First-principles data

| formula | symmetry | functional | result |
|---|---|---|---|
| hexagonal Laves phase zirconium dialuminide | - | r2SCAN | zirconium 4d occupation number per atom 3.2; DOS-weighted average of E − E_F over occupied Zr 4d states -1.70 eV; aluminum 3p occupation number per atom 2.3; DOS-weighted average of E − E_F over occupied Al 3p states -3.68 eV |
| rhombohedral Sr2RhSi | R3m, no. 160 | r²SCAN+rVV10 | rhodium 4d occupation number per atom 8.7; DOS-weighted average of E − E_F over occupied Rh 4d states -2.63 eV; silicon 3p occupation number per atom 3.2; DOS-weighted average of E − E_F over occupied Si 3p states -2.80 eV |